First-principles data

r2SCAN on HSE06 geometries gives a vacancy of Hf next to a vacancy of O in monoclinic HfO2 in P21/c (charge -3, spin 1/2, on the O site with 3 Hf at a mean 2.08 Å, about C1 symmetry) a net spin on all the Hf atoms of 0.69 electrons and a net spin on all the O atoms of 0.31 electrons.